Y2S3 [Pnma], (010) surface, 5.7 Å film by HSE => calculated E$_{gap}$ 2.8 eV; vs measured: bulk Y2S3 (monoclinic, P21/m): band gap 2.58 eV